First-principles data

crystal  symmetry  theory  limited density-of-states mass md for electrons with the HSE06 hybrid functional [mₑ]
InI (indium monoiodide)  No. 63  derived from a calculation of masses (PBEsol's bands fitted to HSE06's, with spin-orbit coupling)  0.39
tetragonal silicon(IV) sulfide  No. 122  derived from a calculation of masses (PBEsol's bands fitted to HSE06's, without spin-orbit coupling)  0.48